First-principles data

We ran r2SCAN+rVV10 on the reaction H* + H* → H2(g) (recombinative desorption) at two bonded surface atoms (Ga-H and Bi-H) on otherwise unpassivated GaAs(110) surface (1.35 nm² cell) and found that its H-H distance at the transition state (a bond that the reaction forms) is 1.23 Å, its Ga-H distance at the transition state (a bond that the reaction breaks) is 1.66 Å, its Bi-H distance at the transition state (a bond that the reaction breaks) is 2.12 Å and its lower bound on the transition state's imaginary frequency is 1069 cm-1.

We ran HSE06-D3(BJ)//r2SCAN+rVV10 on the ligand transfer F* + HBr → Br* + HF, which hands Br to a top Hf atom (originally bonded to 6 F) on HfF4(100) (1.52 nm² cell) (remark: not checked against measurements) and found that its energy of the most strongly bound state found (relative to the separated reactants) is -0.73 eV and its reaction energy (from the most strongly bound state found to the separated products) is 0.85 eV.